Ta7SrO9 in P4/mmm / rSCAN / near-Fermi-level density of states (DOS, window half-width ≈ 0.4 eV): 0.194 states/eV per atom
Mn8CrVTi6 in I4/mmm / GGA-PBEsol / near-Fermi-level density of states (DOS, window half-width ≈ 0.4 eV): 0.910 states/eV per atom
Pd9Cr2Zr in P4/mmm / DFT-LDA / near-Fermi-level density of states (DOS, window half-width ≈ 0.4 eV): 0.912 states/eV per atom / spin polarisation of the electronic states near the Fermi level: 53.82 % / maximum local spin moment: 2.658 μ_B
Hg2Mg4STe5 in P3m1, at a pressure of 2 GPa / HSE / near-Fermi-level density of states (DOS, window half-width ≈ 0.4 eV): 0.158 states/eV per atom
CoCr in Pm-3m, with the lattice vectors of CrAl / r2SCAN-L / near-Fermi-level density of states (DOS, window half-width ≈ 0.4 eV): 1.401 states/eV per atom / spin polarisation of the electronic states near the Fermi level: -23.95 % / maximum local spin moment: 2.959 μ_B
VSb3Se8 in R-3m / DFT-LDA / near-Fermi-level density of states (DOS, window half-width ≈ 0.4 eV): 0.421 states/eV per atom / spin polarisation of the electronic states near the Fermi level: 14.13 % / maximum local spin moment: 0.968 μ_B
Pt4S3Se3Te2 in Cm, strained +5.4% in shear between [100] and [010] / rev-vdW-DF2 / near-Fermi-level density of states (DOS, window half-width ≈ 0.4 eV): 0.363 states/eV per atom / energy difference ΔE with respect to the unstrained lattice: 9.236 meV/atom / shear component of the stress tensor: 2.615 GPa
HgCrO2 in R-3m, parallel spin configuration / DFT-LDA / near-Fermi-level density of states (DOS, window half-width ≈ 0.4 eV): 0.508 states/eV per atom / spin polarisation of the electronic states near the Fermi level: 84.46 % / maximum local spin moment: 2.291 μ_B
ZnAuCa in Pnma / AM05 / near-Fermi-level density of states (DOS, window half-width ≈ 0.4 eV): 0.514 states/eV per atom
ZrNb4B6 in Cmmm, with the lattice vectors of Nb4VB6 / MS0 / near-Fermi-level density of states (DOS, window half-width ≈ 0.4 eV): 0.188 states/eV per atom
NbAlCN in P4/mmm / GGA-PBEsol / near-Fermi-level density of states (DOS, window half-width ≈ 0.4 eV): 0.256 states/eV per atom
AuPt3Zr2Hf2 in Pmm2 / HSE / near-Fermi-level density of states (DOS, window half-width ≈ 0.4 eV): 0.697 states/eV per atom
Ni4TiHf2Ge4 in Immm, ε_[010] = +1.6%, uniaxial / SG4 / near-Fermi-level density of states (DOS, window half-width ≈ 0.4 eV): 0.457 states/eV per atom / energy difference ΔE with respect to the unstrained lattice: 2.097 meV/atom / uniaxial normal stress (compression negative): 3.156 GPa
Ta7Co6 in R-3m, at 3 GPa / GGA-PBEsol / near-Fermi-level density of states (DOS, window half-width ≈ 0.4 eV): 1.016 states/eV per atom
Ni4Hf8As3P in Cm, under biaxial strain of +0.75% in the (001) plane / GGA-PBEsol / near-Fermi-level density of states (DOS, window half-width ≈ 0.4 eV): 0.673 states/eV per atom / energy difference ΔE with respect to the unstrained lattice: 1.765 meV/atom / mean in-plane stress (negative in compression): 2.140 GPa
Cu3IrIn8 in Pm-3m, at 1.5 GPa / r2SCAN+SOC (remark: doubtful) / near-Fermi-level density of states (DOS, window half-width ≈ 0.4 eV): 0.401 states/eV per atom